Calculated properties

Q: What does PBE+U give for W₂CoCuO₈ (C2/c, no. 15)?
A: The ΔEf is -1.82 eV atom⁻¹.

Q: What does DFT (PBE) give for NiCo₂Cu (P3m1, no. 156) (remark: doubtful: it includes the strain energy of another functional's geometry)?
A: The ΔEf is 0.05 eV atom⁻¹.

Q: What does DFT (LDA) give for MgZnO2 (Pm)?
A: The ΔEf is -2.35 eV atom⁻¹.

Q: What does r2SCAN+rVV10 give for ordered PbZr₀.₅Ti₀.₅O₃ (P4/mmm, no. 123)?
A: The ΔEf is -2.70 eV atom⁻¹.

Q: What does PET-OMat-S (machine-learned potential) give for TiTa₇C₈ (Pmmm, no. 47)?
A: The ΔEf is -0.69 eV atom⁻¹.

Task: estimate the MACE-MPA-0 (machine-learned potential) result for CuLaRbO₃ (Imm2, no. 44).
Answer: ΔEf -1.94 eV atom⁻¹

Task: estimate the PET-OMat-S (machine-learned potential) result for In₂Te₃ (I4₁/amd, no. 141) (remark: doubtful: it includes the strain energy of another functional's geometry).
Answer: ΔEf -0.14 eV atom⁻¹
In the lab, In2Te3 (F-43m) shows a formation enthalpy of -191.6 kJ/mol, or -0.3972 eV/atom (298.15 K).

Task: estimate the DFT (LDA) result for BiInCu₆ (Pmm2, no. 25).
Answer: ΔEf 0.12 eV atom⁻¹

Task: estimate the DFT (LDA) result for spinel CdIn2O4 (Fd-3m) (remark: doubtful: it includes the strain energy of another functional's geometry).
Answer: ΔEf -1.64 eV atom⁻¹

Task: estimate the MACE-MPA-0 (machine-learned potential) result for Ga₆PdAg (P4/mmm, no. 123).
Answer: ΔEf -0.13 eV atom⁻¹

Q: What does SevenNet-l3i5 (machine-learned potential) give for Pb₂HfBa₃O₉ (Amm2, no. 38)?
A: The ΔEf is -2.26 eV atom⁻¹.

Task: estimate the DFT (r2SCAN) result for CsAsI₄ (Cmmm, no. 65).
Answer: ΔEf -0.76 eV atom⁻¹